Computed values

[transition-state theory on RPBE//r2SCAN+rVV10] α-cristobalite SiO2(101) with 4.9 single silanols per nm², reaction O-HfCl3* + iPrOH → O-HfCl2(OiPr)* + HCl (co-reactant's ligand exchange; following O-H* + HfCl4 → O-HfCl3* + HCl; the grafted Hf is bonded to one O and one OH of the surface), 1.63 nm² cell (remark: r2SCAN+rVV10 missed its lab check on barriers; the products lie above the transition state): log10 k (s⁻¹) for barrier crossing from the adsorbed state, 400 °C = 8.2
[transition-state theory on rev-vdW-DF2//r2SCAN+rVV10] clean strained-Si (001) surface (2×1, −3.0% in-plane strain), reaction SiH4(g) → SiH3* + H* (dissociative adsorption) at the two atoms of one dimer (bare Si and bare Si), A = 2.22 nm² per surface cell (remark: r2SCAN+rVV10 missed its lab check on barriers): log10 k (s⁻¹) for barrier crossing from the adsorbed state, 800 °C = 10.3, log10 k (s⁻¹) for barrier crossing from the adsorbed state, 1000 °C = 10.5